Computed values

crystal & symmetry & theory & enthalpy of formation [eV atom⁻¹] \\
\hline
K2SnAs2 & Ibam & r²SCAN+rVV10 & -0.53 \\